Relaxed structures from a DFT study of the etch step (*N)3SiF + HF(g) → (*N)2SiF2 + *NH (HF breaking the Si-N back bond) on β-Si3N4(10-10) with 4.5 NH2 and 4.5 NH per nm²

They can include metastable forms, forms that only their symmetry keeps from distorting, and reference structures, such as a clean host or a free molecule. Many lattices were held, and may come from another functional. Learned potentials proposed many of the starting structures, and made any amorphous part.

A slab (2 F, 29 H, 53 N and 36 Si atoms), relaxed in r2SCAN+rVV10 with the first 48 atoms held:
120
Lattice="11.5584 0 0 -1.5723 11.451 0 0 0 22.5" pbc="T T F"
H 10.957 0.417 6
H 8.768 2.325 6
H 6.58 4.234 6
H 4.391 6.142 6
H 2.203 8.051 6
H 0.014 9.96 6
H 4.838 0.961 7.159
H 2.649 2.869 7.159
H 0.461 4.778 7.159
H 9.831 6.686 7.159
H 7.642 8.595 7.159
H 5.454 10.504 7.159
Si 10.872 0.317 7.477
Si 8.683 2.225 7.477
Si 6.495 4.134 7.477
Si 4.306 6.042 7.477
Si 2.118 7.951 7.477
Si -0.071 9.859 7.477
N 5.232 0.477 7.955
N 9.247 0.663 7.975
N 3.044 2.386 7.955
N 7.058 2.571 7.975
N 0.855 4.294 7.955
N 4.87 4.48 7.975
N 10.225 6.203 7.955
N 2.681 6.388 7.975
N 8.037 8.111 7.955
N 0.493 8.297 7.975
N 5.848 10.02 7.955
N 9.863 10.205 7.975
N 0.355 1.511 8.179
N 9.725 3.42 8.179
N 7.536 5.328 8.179
N 5.348 7.237 8.179
N 3.159 9.145 8.179
N 0.971 11.054 8.179
Si 1.998 1.187 8.629
Si -0.191 3.095 8.629
Si 9.18 5.003 8.629
Si 6.991 6.912 8.629
Si 4.803 8.82 8.629
Si 2.614 10.729 8.629
Si 6.138 1.516 8.997
Si 3.95 3.425 8.997
Si 1.761 5.333 8.997
Si -0.427 7.242 8.997
Si 8.943 9.15 8.997
Si 6.754 11.059 8.997
N 7.254 0.601 9.948
N 5.061 2.508 9.946
N 2.871 4.414 9.945
N 7.87 10.142 9.947
N 0.688 6.334 9.953
N 10.068 8.235 9.954
N 2.751 10.828 10.349
N 2.124 1.281 10.351
N -0.077 3.167 10.356
N 9.291 5.078 10.354
N 7.103 6.988 10.356
N 4.936 8.908 10.352
Si 3.255 0.374 11.291
Si 1.045 2.251 11.315
Si 10.404 4.147 11.308
Si 8.216 6.057 11.307
Si 6.042 7.983 11.312
Si 3.876 9.91 11.292
Si 7.387 0.738 11.679
Si 5.189 2.643 11.674
Si 2.996 4.533 11.671
Si 0.803 6.417 11.676
Si 10.148 8.343 11.678
Si 7.983 10.28 11.676
N 6.819 2.311 12.146
N 4.631 4.221 12.142
N 2.436 6.11 12.143
N 9.024 0.406 12.154
N 9.617 9.917 12.152
N 4.149 1.428 12.298
N 1.952 3.33 12.287
N -0.25 5.228 12.283
N 9.11 7.139 12.293
N 0.229 7.988 12.258
N 2.953 8.849 12.315
N 6.941 9.064 12.3
N 0.768 10.762 12.315
N 4.767 10.972 12.3
N 0.165 1.203 12.38
N 9.515 3.125 12.374
N 7.326 5.036 12.379
N 5.137 6.957 12.383
Si 3.501 7.28 12.83
Si 1.35 9.226 12.766
Si -0.864 11.083 12.831
Si 10.098 1.575 12.903
Si 7.894 3.463 12.865
Si 5.701 5.376 12.862
H 4.45 1.023 13.175
H 2.123 3.024 13.235
H -0.127 4.944 13.247
H 9.315 6.804 13.227
H 7.255 8.653 13.17
H 5.088 10.551 13.162
H -0.292 7.445 13.891
F 1.321 9.141 14.373
N 3.355 7.059 14.536
N -0.963 10.842 14.536
N 10.145 1.514 14.604
N 7.861 3.213 14.563
N 5.64 5.138 14.569
F -0.672 7.133 14.713
H -1.203 9.908 14.842
H 2.407 6.999 14.887
H 10.729 0.771 14.978
H 6.972 3.439 14.998
H 4.749 5.429 14.963
H 9.261 1.599 15.086
H 8.618 3.643 15.082
H 6.381 5.604 15.081
H 3.857 7.721 15.116
H -0.184 11.168 15.092

A slab (2 F, 29 H, 53 N and 36 Si atoms), relaxed in r2SCAN+rVV10 with the first 48 atoms held:
120
Lattice="11.5584 0 0 -1.5723 11.451 0 0 0 22.5" pbc="T T F"
H 10.957 0.417 6
H 8.768 2.325 6
H 6.58 4.234 6
H 4.391 6.142 6
H 2.203 8.051 6
H 0.014 9.96 6
H 4.838 0.961 7.159
H 2.649 2.869 7.159
H 0.461 4.778 7.159
H 9.831 6.686 7.159
H 7.642 8.595 7.159
H 5.454 10.504 7.159
Si 10.872 0.317 7.477
Si 8.683 2.225 7.477
Si 6.495 4.134 7.477
Si 4.306 6.042 7.477
Si 2.118 7.951 7.477
Si -0.071 9.859 7.477
N 5.232 0.477 7.955
N 9.247 0.663 7.975
N 3.044 2.386 7.955
N 7.058 2.571 7.975
N 0.855 4.294 7.955
N 4.87 4.48 7.975
N 10.225 6.203 7.955
N 2.681 6.388 7.975
N 8.037 8.111 7.955
N 0.493 8.297 7.975
N 5.848 10.02 7.955
N 9.863 10.205 7.975
N 0.355 1.511 8.179
N 9.725 3.42 8.179
N 7.536 5.328 8.179
N 5.348 7.237 8.179
N 3.159 9.145 8.179
N 0.971 11.054 8.179
Si 1.998 1.187 8.629
Si -0.191 3.095 8.629
Si 9.18 5.003 8.629
Si 6.991 6.912 8.629
Si 4.803 8.82 8.629
Si 2.614 10.729 8.629
Si 6.138 1.516 8.997
Si 3.95 3.425 8.997
Si 1.761 5.333 8.997
Si -0.427 7.242 8.997
Si 8.943 9.15 8.997
Si 6.754 11.059 8.997
N 7.258 0.603 9.94
N 5.064 2.51 9.94
N 2.872 4.417 9.944
N 0.687 6.332 9.94
N 10.059 8.232 9.94
N 7.87 10.143 9.944
N 2.114 1.252 10.361
N -0.071 3.158 10.363
N 9.299 5.085 10.365
N 7.095 6.991 10.362
N 4.914 8.895 10.362
N 2.745 10.819 10.359
Si 3.273 0.39 11.307
Si 1.053 2.245 11.326
Si 10.41 4.146 11.314
Si 8.206 6.063 11.315
Si 6.041 7.991 11.328
Si 3.898 9.93 11.307
Si 7.415 0.765 11.663
Si 5.215 2.669 11.66
Si 3.008 4.557 11.666
Si 0.799 6.416 11.656
Si 10.127 8.336 11.656
Si 8.004 10.294 11.67
N 9.049 0.423 12.137
N 6.846 2.336 12.121
N 4.642 4.241 12.132
N 2.444 6.146 12.129
N 9.647 9.931 12.135
N 0.166 7.936 12.176
N 4.172 1.472 12.278
N 1.958 3.348 12.297
N -0.222 5.197 12.32
N 9.082 7.141 12.328
N 6.969 9.071 12.288
N 4.802 11.011 12.268
N 0.192 1.197 12.408
N 9.529 3.123 12.384
N 7.327 5.036 12.388
N 5.138 6.974 12.414
N 3.051 8.955 12.495
N 0.863 10.85 12.486
Si 10.12 1.574 12.906
Si 7.909 3.47 12.869
Si 5.705 5.389 12.871
Si 3.495 7.315 12.862
Si -0.821 11.067 12.858
H 9.561 6.602 13.045
H 0.215 4.666 13.066
H 4.333 1.178 13.233
H 2.257 2.949 13.178
H 0.126 7.887 13.195
H 7.254 8.677 13.175
H 4.944 10.725 13.227
Si 1.89 9.826 13.398
F 2.677 10.775 14.439
F 1.141 8.897 14.471
N 10.145 1.505 14.611
N 7.859 3.197 14.564
N 5.64 5.119 14.576
N 3.348 7.023 14.562
N -0.983 10.806 14.558
H 2.404 6.924 14.912
H 10.194 9.921 14.858
H 10.739 0.769 14.979
H 6.973 3.436 14.998
H 4.745 5.402 14.967
H 9.25 1.552 15.078
H 8.629 3.578 15.099
H 6.373 5.59 15.095
H 3.849 7.661 15.169
H -0.244 11.096 15.184

A slab (2 F, 29 H, 53 N and 36 Si atoms), relaxed in r2SCAN+rVV10 with the first 48 atoms held:
120
Lattice="11.5584 0 0 -1.5723 11.451 0 0 0 22.5" pbc="T T F"
H 10.957 0.417 6
H 8.768 2.325 6
H 6.58 4.234 6
H 4.391 6.142 6
H 2.203 8.051 6
H 0.014 9.96 6
H 4.838 0.961 7.159
H 2.649 2.869 7.159
H 0.461 4.778 7.159
H 9.831 6.686 7.159
H 7.642 8.595 7.159
H 5.454 10.504 7.159
Si 10.872 0.317 7.477
Si 8.683 2.225 7.477
Si 6.495 4.134 7.477
Si 4.306 6.042 7.477
Si 2.118 7.951 7.477
Si -0.071 9.859 7.477
N 5.232 0.477 7.955
N 9.247 0.663 7.975
N 3.044 2.386 7.955
N 7.058 2.571 7.975
N 0.855 4.294 7.955
N 4.87 4.48 7.975
N 10.225 6.203 7.955
N 2.681 6.388 7.975
N 8.037 8.111 7.955
N 0.493 8.297 7.975
N 5.848 10.02 7.955
N 9.863 10.205 7.975
N 0.355 1.511 8.179
N 9.725 3.42 8.179
N 7.536 5.328 8.179
N 5.348 7.237 8.179
N 3.159 9.145 8.179
N 0.971 11.054 8.179
Si 1.998 1.187 8.629
Si -0.191 3.095 8.629
Si 9.18 5.003 8.629
Si 6.991 6.912 8.629
Si 4.803 8.82 8.629
Si 2.614 10.729 8.629
Si 6.138 1.516 8.997
Si 3.95 3.425 8.997
Si 1.761 5.333 8.997
Si -0.427 7.242 8.997
Si 8.943 9.15 8.997
Si 6.754 11.059 8.997
N 7.253 0.595 9.947
N 2.873 4.413 9.95
N 0.686 6.326 9.942
N 10.059 8.239 9.948
N 5.063 2.502 9.951
N 7.873 10.144 9.951
N 2.111 1.275 10.347
N 2.745 10.832 10.349
N -0.072 3.187 10.354
N 9.298 5.09 10.359
N 7.108 6.995 10.36
N 4.932 8.915 10.354
Si 3.257 0.381 11.292
Si 1.056 2.274 11.299
Si 10.417 4.171 11.308
Si 8.227 6.078 11.315
Si 6.045 7.992 11.315
Si 3.873 9.915 11.298
Si 7.381 0.739 11.674
Si 5.187 2.642 11.682
Si 2.998 4.534 11.68
Si 0.807 6.44 11.664
Si 10.172 8.359 11.673
Si 7.993 10.276 11.68
N 9.017 0.404 12.15
N 6.83 2.317 12.138
N 2.44 6.117 12.142
N 0.258 8.021 12.14
N 4.636 4.222 12.157
N 9.635 9.938 12.173
N 0.152 1.228 12.346
N 4.14 1.44 12.291
N 1.943 3.339 12.304
N -0.24 5.244 12.311
N 9.148 7.142 12.304
N 2.959 8.866 12.342
N 6.97 9.052 12.288
N 0.771 10.766 12.318
N 4.775 10.975 12.278
N 9.53 3.139 12.38
N 7.338 5.048 12.389
N 5.141 6.966 12.389
Si 1.333 9.211 12.735
Si 10.089 1.564 12.844
Si 3.504 7.288 12.834
Si -0.844 11.128 12.805
Si 7.898 3.469 12.856
Si 5.707 5.385 12.866
H 0.154 4.768 13.114
H 9.514 6.687 13.131
H 2.127 2.978 13.238
H 7.175 8.717 13.22
H 3.892 1.45 13.276
H 4.708 10.857 13.278
F 1.222 9.096 14.349
N 3.358 7.063 14.54
N 10.087 1.312 14.555
N 7.84 3.193 14.561
N 5.65 5.148 14.575
N -0.732 11.139 14.56
H 1.706 0.871 14.773
F 2.3 1.71 14.816
H 6.925 3.409 14.949
H 2.407 7.001 14.883
H 9.17 1.494 14.957
H 10.761 1.89 15.049
H 4.746 5.403 14.964
H -0.272 10.332 14.966
H 9.919 11.307 14.994
H 8.535 3.705 15.093
H 6.366 5.654 15.085
H 3.853 7.731 15.12

A slab (2 F, 29 H, 53 N and 36 Si atoms), relaxed in r2SCAN+rVV10 with the first 48 atoms held:
120
Lattice="11.5584 0 0 -1.5723 11.451 0 0 0 22.5" pbc="T T F"
H 10.957 0.417 6
H 8.768 2.325 6
H 6.58 4.234 6
H 4.391 6.142 6
H 2.203 8.051 6
H 0.014 9.96 6
H 4.838 0.961 7.159
H 2.649 2.869 7.159
H 0.461 4.778 7.159
H 9.831 6.686 7.159
H 7.642 8.595 7.159
H 5.454 10.504 7.159
Si 10.872 0.317 7.477
Si 8.683 2.225 7.477
Si 6.495 4.134 7.477
Si 4.306 6.042 7.477
Si 2.118 7.951 7.477
Si -0.071 9.859 7.477
N 5.232 0.477 7.955
N 9.247 0.663 7.975
N 3.044 2.386 7.955
N 7.058 2.571 7.975
N 0.855 4.294 7.955
N 4.87 4.48 7.975
N 10.225 6.203 7.955
N 2.681 6.388 7.975
N 8.037 8.111 7.955
N 0.493 8.297 7.975
N 5.848 10.02 7.955
N 9.863 10.205 7.975
N 0.355 1.511 8.179
N 9.725 3.42 8.179
N 7.536 5.328 8.179
N 5.348 7.237 8.179
N 3.159 9.145 8.179
N 0.971 11.054 8.179
Si 1.998 1.187 8.629
Si -0.191 3.095 8.629
Si 9.18 5.003 8.629
Si 6.991 6.912 8.629
Si 4.803 8.82 8.629
Si 2.614 10.729 8.629
Si 6.138 1.516 8.997
Si 3.95 3.425 8.997
Si 1.761 5.333 8.997
Si -0.427 7.242 8.997
Si 8.943 9.15 8.997
Si 6.754 11.059 8.997
N 7.254 0.602 9.947
N 5.062 2.509 9.945
N 2.873 4.416 9.943
N 0.683 6.322 9.942
N 10.056 8.23 9.944
N 7.87 10.144 9.945
N 2.127 1.276 10.356
N -0.07 3.171 10.359
N 9.299 5.084 10.356
N 7.111 6.993 10.36
N 4.935 8.91 10.357
N 2.748 10.822 10.357
Si 3.26 0.379 11.301
Si 1.051 2.256 11.316
Si 10.415 4.159 11.309
Si 8.232 6.07 11.313
Si 6.05 7.989 11.314
Si 3.883 9.916 11.301
Si 7.396 0.745 11.676
Si 5.197 2.651 11.671
Si 3.002 4.541 11.666
Si 0.806 6.435 11.662
Si 10.168 8.352 11.667
Si 7.993 10.286 11.672
N 6.828 2.319 12.139
N 4.638 4.229 12.139
N 2.442 6.12 12.133
N 0.262 8.026 12.133
N 9.629 9.929 12.14
N 9.032 0.413 12.153
N 4.16 1.436 12.303
N 1.962 3.335 12.291
N -0.238 5.242 12.289
N 9.134 7.149 12.299
N 6.951 9.07 12.304
N 4.778 10.979 12.305
N 0.175 1.21 12.386
N 9.525 3.133 12.373
N 7.337 5.045 12.38
N 5.144 6.964 12.388
N 2.97 8.865 12.353
N 0.786 10.78 12.359
Si 1.341 9.212 12.726
Si 3.507 7.281 12.831
Si -0.861 11.088 12.84
Si 10.107 1.584 12.901
Si 7.903 3.47 12.86
Si 5.711 5.382 12.861
H 5.129 10.535 13.145
H 4.496 1.008 13.156
H 2.207 2.972 13.204
H -0.027 4.892 13.215
H 9.401 6.795 13.21
H 7.297 8.635 13.151
F 1.237 9.032 14.357
N 3.35 7.032 14.534
N -0.979 10.829 14.537
N 10.152 1.537 14.604
N 7.86 3.215 14.559
N 5.653 5.143 14.57
H -0.09 8.144 14.837
H 2.412 6.851 14.865
H 10.138 9.979 14.858
H 10.75 0.812 14.986
H 6.965 3.447 14.98
H 4.765 5.452 14.961
H 9.266 1.617 15.083
H 8.608 3.658 15.08
H 6.398 5.611 15.075
F -0.856 7.678 15.122
H 3.778 7.72 15.142
H -0.2 11.067 15.135
